Simulation summary

ordered Cd<sub>0.75</sub>Zn<sub>0.25</sub>Te in P-4m2, no. 115 was studied in r2SCAN, where its cell parameter a equals 4.546 Å and its cell parameter along the c axis equals 12.96 Å.
The Al<sub>Ni</sub> defect in Nb-Ir-Ni-Zn compound NbIrNiZn in I-4m2, no. 119 (1 in every 8 substituted) was studied in r2SCAN, where its cell parameter a equals 3.920 Å, its cell parameter along the c axis equals 7.314 Å, its avg. dopant–NN distance (12 neighbors) equals 2.739 Å and its ΔV/V (per-atom volumes) equals 0.983 %.